First-principles data

Ba2NF(10-14)/InGaP2(001) [zincblende (100)] / r2SCAN+rVV10 / work of separation: 1.29 J/m² / shortest distance across: 1.84 Å / interface dipole: -2.11 eV
Mn2Co3Si (Cmmm, no. 65) / r²SCAN / largest atomic moment: 3.29 μB / magnetisation: 1.59 T / size of the spin polarisation at Fermi level: 72 % / lead of parallel spins over the best other order: 41 meV per magnetic atom
NbSi2(10-10)/Cu(111) / r2SCAN+rVV10 / work of separation: 3.07 J/m² / shortest distance across: 2.23 Å / contact potential: -0.447 eV
HfSe3(001)/YNbO4(010) / r2SCAN+rVV10 with HSE06 band edges / valence offset (film less substrate): 2.52 eV / conduction offset (film less substrate): -1.83 eV
HfS2(0001)/InPS4(100) / r2SCAN+rVV10 with HSE06 band edges / valence offset (film less substrate): 0.628 eV / conduction offset (film less substrate): -0.992 eV
GaAs/In0.5Ga0.5As0.25P0.75 on GaAs(001) / HSE06 + SOC / electron barrier from the first layer into the second: 0.0444 eV / hole barrier from the first layer into the second: 0.283 eV / calculated first layer's gap: 1.30 eV / calculated second layer's gap: 1.63 eV
Pd(110)/MgB7(010), coincidence cell 3 / r2SCAN+rVV10 / shortest distance across: 2.09 Å / interface dipole: 0.989 eV
Sr2SnS4(100)/Ba3SiO5(112) / r2SCAN+rVV10 / work of separation: 1.10 J/m² / shortest distance across: 2.38 Å / interface dipole: 1.25 eV